Computed values

Q: What does PBE give for AgCuMg2 (space group #123)?
A: The average DOS within approximately ±0.2 eV of the Fermi level is 0.294 states/eV per atom and the average Fermi velocity is 11.17 10⁵ m/s.

Q: What does LDA (VWN) give for hcp Ag (space group P63/mmc) (-3% biaxial strain in the (0001) plane)?
A: The average DOS within approximately ±0.2 eV of the Fermi level is 0.283 states/eV per atom and the average Fermi velocity is 13.32 10⁵ m/s.

Task: estimate the PBE result for MnFe2Co3 (space group #65) (remark: doubtful).
Answer: average DOS within approximately ±0.2 eV of the Fermi level 0.355 states/eV per atom and degree of spin polarisation around E_F 16.63 %

Task: estimate the WC result for Pb5C3Ge2 (space group #156).
Answer: average DOS within approximately ±0.2 eV of the Fermi level 0.211 states/eV per atom

Task: estimate the PBE result for MoAg (space group #65) (+1% uniaxial deformation along [001]).
Answer: average DOS within approximately ±0.2 eV of the Fermi level 0.732 states/eV per atom, ΔE vs. the undeformed cell 0.687 meV/atom and stress along the uniaxial loading direction (positive for tension) 1.249 GPa

Task: estimate the PBEsol result for CuNiSeTe (space group R3m) (at 8 GPa).
Answer: average DOS within approximately ±0.2 eV of the Fermi level 0.585 states/eV per atom and average Fermi velocity 5.798 10⁵ m/s

Task: estimate the rSCAN result for PtCo3Ge2Si2 (space group #6) (external pressure of 3 GPa) (remark: doubtful: the average over energy may be far from the value at the Fermi level itself, and can even change the other way).
Answer: average DOS within approximately ±0.2 eV of the Fermi level 0.345 states/eV per atom

Q: What does PBEsol give for rock-salt LaS?
A: The average DOS within approximately ±0.2 eV of the Fermi level is 0.540 states/eV per atom, the average Fermi velocity is 7.327 10⁵ m/s, the G_VRH is 43.05 GPa, the isotropic Young's modulus in the Voigt–Reuss–Hill (VRH) scheme is 111.5 GPa, the elastic tensor component C11 is 221.7 GPa and the elastic tensor component C12 is 24.74 GPa.

Task: estimate the vdW-DF-C09 result for orthorhombic NiGe ((001) biaxial strain, ε = +3%).
Answer: average DOS within approximately ±0.2 eV of the Fermi level 0.297 states/eV per atom, ΔE vs. the undeformed cell 16.25 meV/atom and mean biaxial stress (tension positive) 5.877 GPa

Q: What does LDA give for TaSi3C2Ge2 (space group P3m1)?
A: The average DOS within approximately ±0.2 eV of the Fermi level is 0.245 states/eV per atom.

Task: estimate the PBE result for orthorhombic NiSi (space group #62) (+1% uniaxial deformation along [010]).
Answer: average DOS within approximately ±0.2 eV of the Fermi level 0.241 states/eV per atom

Q: What does PBEsol give for C16 Zr2Ni (space group I4/mcm)?
A: The average DOS within approximately ±0.2 eV of the Fermi level is 1.087 states/eV per atom.